Computed values

HSE06 on r2SCAN+rVV10 geometries predicts that neodymium-doped ZrO2 in the polar Pca2_1 phase, Nd on 6.25% of cation sites with compensating V_O on 1.56% of O sites ((001) film at -2% biaxial strain, one quasi-random Zr30Nd2O63 cell, uniform polarization reversal through the tetragonal structure) (remark: not checked against measurements) has a switching barrier E_b of 37.2 meV per formula unit. HSE06 on r2SCAN+rVV10 geometries predicts that wz-BeO with a cation-site Zn concentration of 16.7% (stress-free, one quasi-random Be40Zn8O48 cell, uniform polarization reversal through the layered hexagonal structure) (remark: not checked against measurements) has a switching barrier E_b of 235.0 meV per formula unit. r2SCAN meta-GGA gives wurtzite Zn0.67Mg0.33O:Ce with 2.08% cation-site substitution and 2.08% of cation sites vacant for charge compensation (stress-free, one quasi-random Zn30Mg16CeO48 cell, uniform polarization reversal through the layered hexagonal structure) (remark: not checked against measurements; probably an upper bound) a switching barrier E_b of 62.7 meV per formula unit. DFT (PBEsol) gives yttrium-doped HfO2 in the polar Pca2_1 phase, Y on 12.5% of cation sites with compensating V_O on 3.12% of O sites ((001) film at 0% biaxial strain, one quasi-random Hf28Y4O62 cell, uniform polarization reversal with the polar and spacer layers swapping roles) (remark: not checked against measurements) a switching barrier E_b of 47.3 meV per formula unit, an energy of the polarization-reversed state with respect to the starting state, for a fixed dopant arrangement of 41.3 meV per formula unit and a c-axis spontaneous polarization, half the polarization change on switching of 42.6 μC/cm². r2SCAN meta-GGA gives polar orthorhombic (Pca21) HfO2 with La on 12.5% of the cation sites and compensating vacancies on 3.12% of the O sites, with the dopants clustered on neighbouring sites (stress-free, Hf28La4O62 cell, lowest unconstrained path found for polarization reversal in 32 formula units) (remark: not checked against measurements; the polar phase is strongly distorted) a switching barrier E_b of 8.7 meV per formula unit. DFT (PBEsol) gives wurtzite Al0.75Sc0.25N with Ca on 4.17% of the cation sites and Si on 4.17% of the cation sites (stress-free, one quasi-random Al32Sc12Si2Ca2N48 cell, uniform polarization reversal through the layered hexagonal structure) (remark: not checked against measurements) a switching barrier E_b of 102.7 meV per formula unit, an energy of the polarization-reversed state with respect to the starting state, for a fixed dopant arrangement of 15.0 meV per formula unit and a c-axis spontaneous polarization, half the polarization change on switching of 113.8 μC/cm². DFT (PBEsol) predicts that wurtzite AlN with Be on 4.17% of the cation sites and Ti on 4.17% of the cation sites (stress-free, one quasi-random Al44Be2Ti2N48 cell, lowest unconstrained path found for polarization reversal in 48 formula units) (remark: not checked against measurements) has a switching barrier E_b of 81.6 meV per formula unit. r2SCAN+rVV10 gives polar orthorhombic (Pca21) ZrO2 with Ce on 12.5% of the cation sites ((001) film at -2% biaxial strain, one quasi-random Zr28Ce4O64 cell, lowest unconstrained path found for polarization reversal in 32 formula units) (remark: not checked against measurements) a switching barrier E_b of 19.4 meV per formula unit. DFT-LDA predicts that polar orthorhombic (Pca21) Hf0.5Zr0.5O2 with Mg on 3.12% of the cation sites and compensating vacancies on 1.56% of the O sites ((001) film at +1% biaxial strain, one quasi-random Zr16Hf15MgO63 cell, uniform polarization reversal with oxygen crossing the cation planes, through Pbcm) (remark: not checked against measurements) has a switching barrier E_b of 143.1 meV per formula unit, an energy of the polarization-reversed state with respect to the starting state, for a fixed dopant arrangement of 0.3 meV per formula unit and a c-axis spontaneous polarization, half the polarization change on switching of 66.4 μC/cm². DFT (PBEsol) gives polar orthorhombic (Pca21) Hf0.5Zr0.5O2 with La on 6.25% of the cation sites, Ce on 3.12% of the cation sites and compensating vacancies on 1.56% of the O sites (stress-free, one quasi-random Zr15Hf14La2CeO63 cell, uniform polarization reversal through the tetragonal structure) (remark: not checked against measurements; the tetragonal structure is distorted) a switching barrier E_b of 43.4 meV per formula unit, an energy of the polarization-reversed state with respect to the starting state, for a fixed dopant arrangement of 30.5 meV per formula unit and a c-axis spontaneous polarization, half the polarization change on switching of 45.5 μC/cm². DFT (PBEsol) predicts that Hf0.5Zr0.5O2 (orthorhombic, Pca21, polar) with 6.25% of the anions replaced by S (stress-free, one quasi-random Hf16Zr16O60S4 cell, uniform polarization reversal with oxygen crossing the cation planes, through Pbcm) (remark: not checked against measurements) has a switching barrier E_b of 70.5 meV per formula unit, an energy of the polarization-reversed state with respect to the starting state, for a fixed dopant arrangement of 1.5 meV per formula unit and a c-axis spontaneous polarization, half the polarization change on switching of 53.6 μC/cm². HSE06 on r2SCAN+rVV10 geometries gives polar Pca2₁ ZrO2 with cation-site fractions of 6.25% Ge and 6.25% Ti (stress-free, one quasi-random Zr28Ge2Ti2O64 cell, uniform polarization reversal with the polar and spacer layers swapping roles) (remark: not checked against measurements; the polar phase is strongly distorted) a switching barrier E_b of 5.6 meV per formula unit. DFT (PBEsol) gives beryllium-doped HfO2 in the polar Pca2_1 phase, Be on 3.12% of cation sites with compensating V_O on 1.56% of O sites ((111) film at 0% biaxial strain, one quasi-random Hf31BeO63 cell, lowest unconstrained path found for polarization reversal in 32 formula units) (remark: not checked against measurements) a switching barrier E_b of 42.1 meV per formula unit. DFT-LDA predicts that polar Pca2₁ Hf0.5Zr0.5O2 with cation-site fractions of 12.5% Y and 6.25% Mo (stress-free, one quasi-random Hf13Zr13Y4Mo2O64 cell, uniform polarization reversal with the polar and spacer layers swapping roles) (remark: not checked against measurements) has a switching barrier E_b of 27.1 meV per formula unit, an energy of the polarization-reversed state with respect to the starting state, for a fixed dopant arrangement of 6.7 meV per formula unit and a c-axis spontaneous polarization, half the polarization change on switching of 52.0 μC/cm². r2SCAN meta-GGA predicts that polar Pca2₁ HfO2 with cation-site fractions of 3.12% Ba and 3.12% Mo (stress-free, one quasi-random Hf30BaMoO64 cell, uniform polarization reversal with the polar and spacer layers swapping roles) (remark: not checked against measurements) has a switching barrier E_b of 43.3 meV per formula unit, an energy of the polarization-reversed state with respect to the starting state, for a fixed dopant arrangement of 2.6 meV per formula unit and a c-axis spontaneous polarization, half the polarization change on switching of 49.6 μC/cm². r2SCAN meta-GGA gives scandium-doped HfO2 in the polar Pca2_1 phase, Sc on 12.5% of cation sites with compensating V_O on 3.12% of O sites ((001) film at -2% biaxial strain, one quasi-random Hf28Sc4O62 cell, uniform polarization reversal with oxygen crossing the cation planes, through Pbcm) (remark: not checked against measurements; includes an atom's hop to another site) a switching barrier E_b of 157.2 meV per formula unit, an energy of the polarization-reversed state with respect to the starting state, for a fixed dopant arrangement of 7.1 meV per formula unit and a c-axis spontaneous polarization, half the polarization change on switching of 71.7 μC/cm².